DFT results

MgCd4Te3S2 in Cm, no. 8 by r²SCAN+D3(BJ) (remark: doubtful: it includes the strain energy of another functional's geometry) -> mixing energy relative to MgCd4Te5 and MgCd4S5 in the Imm2 structure 34.43 meV per atom